formula & symmetry & system & functional & result \\
\hline
3C-carborundum(110) slab & F$\bar{4}$3m, #216 & 20.0-Å-thick slab passivated with hydrogen & PBEsol & distance between the film's outermost nuclei other than H 18.50 Å; shortest distance between two atoms other than H 1.871 Å \\
In$_2$AlPAs$_2$ & P3m1, #156 & - & PBEsol0 & computed widest gap near the Fermi level 1.702 eV; computed gap between filled and empty levels 1.702 eV \\